Computed values

Formula, Space group, System, Theory, Remark, Heat of formation [eV/atom]
Lu2CS, R-3m, -, PBEsol, -, -1.4
Ba2Zn7Ga, P-4m2, -, r2SCAN, -, -0.2
S1 Se1 Si1, P4/mbm, -, mBEEF, -, 0.5
Cr1 Ga1 Se3, P2₁/m, spins ferromagnetic, r²SCAN+rVV10, -, -0.7
terbium oxytelluride (Tb₂O₂Te), I4/mmm, -, PBEsol, -, -3.0
O1-nickel dioxide, -, -, RPA@r²SCAN, -, -0.7
Co9 Cu1 Ti1 W1, R3m, -, r2SCAN, doubtful, 0.1
Mo2 S5 Te3 Zr2, P3m1, -, LDA, doubtful: it includes the strain energy of another functional's geometry, -0.9
Be1 Ge1 P4 Sn1 Zn1, Ama2, -, LDA, doubtful: it includes the strain energy of another functional's geometry, -0.2
Fe1 Rh2 S4, P1̄, -, r2SCAN, -, -0.6
Al3NAs2, P-3m1, -, rVV10, -, -0.1
Nb1 Se8 W3, Pmm2, -, HSE06+D3(BJ), doubtful: it includes the strain energy of another functional's geometry, -0.7
La1 N4 Sr5, C2/m, -, PET-MAD-S 1.6 (machine-learned potential), -, -0.8
Pb5 Sn3, P4/mmm, -, AM05, doubtful: it includes the strain energy of another functional's geometry, 0.0
Mg3 S2 Se1, R3m, -, r²SCAN+SOC, -, -1.6
Au1 Ba1 Sc1 Se3, P2₁/m, -, PET-OMAD-S (machine-learned potential), -, -1.4